DFT (r2SCAN) run on trigonal Ti5WC4Si2 (P3m1), neutral vacant silicon site (next to 3 Ti and 3 W), 48-atom cell finished: density of states N(E) averaged over approximately EF ± 0.4 eV = 0.344 states/eV per atom
hybrid DFT (HSE06) run on chalcopyrite CuBSe2 (I-42d), (110) slab, 3.7 Å film finished: calculated direct band gap = 2.983 eV